Compound; Symmetry; System; Functional; Result
CeOBr; P4/nmm; -; r2SCAN+rVV10; "⟨V_Bader⟩(Ce) 18.6 Å³; ⟨V_Bader⟩(O) 12.6 Å³; ⟨V_Bader⟩(Br) 30.8 Å³"
orthorhombic GaSr2Ge; Amm2; -; r2SCAN meta-GGA; "optical absorption per unit volume of a small spherical particle in water between 400 and 700 nm 14 μm²/μm³; optical absorption per unit volume of a small spherical particle in water between 700 and 1350 nm 5.5 μm²/μm³"
monoclinic CuH2Se2O6; P21/c; -; r2SCAN meta-GGA; "B/G 1.91; speed of sound (longitudinal) 3.87 km/s; vt 2.15 km/s; vm 2.39 km/s; characteristic Debye temperature Θ 306 K; κ_min 0.84 W/mK"
orthorhombic GaCo6Mn5; Cmmm; -; r2SCAN meta-GGA; "per-atom electron population of the occupied Mn(3d) states 5.8; manganese 3d band centre (filled states only, Fermi level at zero) -2.15 eV; per-atom electron population of the occupied Co(3d) states 7.9; cobalt 3d band centre (filled states only, Fermi level at zero) -1.80 eV; per-atom electron population of the occupied Ga(4s) states 1.3; gallium 4s band centre (filled states only, Fermi level at zero) -7.43 eV"
GdPaRu2; P4/mmm; -; r2SCAN meta-GGA; average interband ε₂ between 800 and 2500 nm 38
orthorhombic PdRh3Co2; Cmcm; -; r2SCAN meta-GGA; net spin moment 1.2 μB/atom
tetragonal Ni4Fe5; I4/mmm; -; r2SCAN meta-GGA; E_f -0.1 eV per atom
tetragonal PdRbAsS4; I4/mcm; -; r2SCAN+rVV10; "nearest-neighbour bond length d(As–S) 2.18 Å; nearest-neighbour bond length d(Pd–S) 2.34 Å; nearest-neighbour bond length d(Rb–S) 3.42 Å"
orthorhombic K2GeF4; Cmcm; -; r2SCAN meta-GGA; "density of states effective mass for electrons 2.1 mₑ; effective DOS Nc (T = 300 K) 7.7e+19 cm⁻³; energy separation to the next conduction band 1.34 eV; effective mass of holes 1.2 mₑ; density-of-states mass md* for holes 2.1 mₑ; effective density of states in the valence band at 300 K 7.6e+19 cm⁻³"
C18H14F4N2O2; P-1; -; r2SCAN+rVV10; E_f -0.3 eV per atom
triclinic C10H6F2N4; P-1; -; r2SCAN with spin–orbit coupling; "spin-orbit-induced spin splitting in the valence band 0.00 meV; spin-splitting parameter α of the valence band 0.00 eV Å; spin-splitting energy ΔE (CB) 0.00 meV; coefficient α of the linear-in-k spin splitting in the conduction band 0.00 eV Å"
K2SiP2; Ibam; -; r2SCAN+rVV10; "B/G 2.10; speed of sound (longitudinal) 4.76 km/s; vt 2.57 km/s; vm 2.87 km/s; characteristic Debye temperature Θ 286 K; κ_min 0.62 W/mK"
orthorhombic Pt5IrFe6; Immm; -; r2SCAN meta-GGA; "density of states at the Fermi level with spin-orbit coupling 0.36 per eV per atom; cohesion energy calculated with SO coupling 5.27 eV per atom"
tetragonal NpTl2F6; P42/mnm; -; r2SCAN+U; E_f -3.0 eV per atom
rhombohedral ZnIr3Sc4; R-3m; -; r2SCAN meta-GGA; "R at λ = 450 nm 33 %; R at λ = 550 nm 51 %; R at λ = 633 nm 60 %; R at λ = 650 nm 62 %"
cubic Ru4PrAs12; Im-3; -; r2SCAN meta-GGA; E_f -0.5 eV per atom
orthorhombic CoZnMg14O16; Pmmm; -; HSE06 hybrid DFT; maximum absolute site-projected moment within Co spheres 2.60 μB
WTeO6; Fm-3m; -; r2SCAN meta-GGA; E_f -1.6 eV per atom
tetragonal Zn3IrCa2Ge4; P-4m2; recoil-free γ-ray resonance absorption by iridium-193; r2SCAN meta-GGA; Ir IS vs. Ir metal -0.41 mm/s
monoclinic Ca2N2I; C2/c; -; r2SCAN meta-GGA; "shortest N–N bond length 1.33 Å; nearest-neighbour bond length d(Ca–N) 2.24 Å; nearest-neighbour bond length d(Ca–I) 3.25 Å"
monoclinic V2CaO6; C2/c; -; r2SCAN meta-GGA; "effective hole mass parallel to b 4.8 mₑ; hole effective mass at 8° from the a axis 5.2 mₑ; hole effective mass at 8° from the normal to the ab plane 25 mₑ"
tetragonal GaPd4Sr2As3; P-4m2; -; r2SCAN meta-GGA; "wavelength of the dip in reflectivity 410 nm; reflectance at the dip 23 %"
orthorhombic ZrLa2Se5; Pnma; -; r2SCAN+rVV10; theoretical energy band gap 1.1 eV
triclinic C2H6Cl3O2Ta; P-1; -; r2SCAN+rVV10 shifted to the HSE06 gap; "energy at which direct absorption first reaches 1 per micrometre 4.49 eV; theoretical absorption threshold measured from the band-gap energy 0.06 eV; energy at which direct absorption first reaches 10 per micrometre 4.58 eV; absorption coefficient at 589 nm from direct transitions 0.00 per μm; theoretical maximum power conversion efficiency of a 0.5 μm thick solar cell from direct absorption 0.0 %"